Computed values

RPBE run on MoSi2 [I4/mmm], Ga on Mo's site (remark: not checked against measurements; may not be converged with the cell's size) finished: formation energy relative to that of Ga's most stable site (extreme Mo-rich limit, where a native defect costs no energy) = 7.23 eV, formation energy relative to that of Ga's most stable site (extreme Si-rich limit, where a native defect costs no energy) = 0.00 eV, formation energy relative to that of Ga's most stable site (chemical potentials midway between their two extremes) = 3.21 eV
DFT (PBEsol) run on scandium trialuminide [Pm-3m], substitutional Ga impurity at the Al site (remark: not checked against measurements) finished: formation energy relative to that of Ga's most stable site (extreme Al-rich limit, where a native defect costs no energy) = 0.00 eV, formation energy relative to that of Ga's most stable site (extreme Sc-rich limit, where a native defect costs no energy) = 0.00 eV, formation energy relative to that of Ga's most stable site (chemical potentials midway between their two extremes) = 0.00 eV
DFT (PBEsol) run on RuAl [Pm-3m], Ga on Al's site (remark: not checked against measurements) finished: formation energy relative to that of Ga's most stable site (extreme Ru-rich limit, where a native defect costs no energy) = 0.00 eV, formation energy relative to that of Ga's most stable site (extreme Al-rich limit, where a native defect costs no energy) = 0.39 eV, formation energy relative to that of Ga's most stable site (chemical potentials midway between their two extremes) = 0.00 eV